homogeneous gas-phase protolytic reaction between MoO2(NH2)Cl and NH3 producing MoO2(NH2)2 and HCl by transition-state theory with Eckart tunneling on CCSD(T)//ωB97X-D3(BJ) (remark: the same calculation in ωB97M-V missed its lab check on rates; its basis overbinds saddles with such heavy atoms, so the barrier is probably too low) -> log₁₀[k∞(100 °C)/(cm³ molec⁻¹ s⁻¹)] -22.2, log₁₀[k∞(200 °C)/(cm³ molec⁻¹ s⁻¹)] -20.3, log₁₀[k∞(300 °C)/(cm³ molec⁻¹ s⁻¹)] -19.1, log₁₀[k∞(400 °C)/(cm³ molec⁻¹ s⁻¹)] -18.1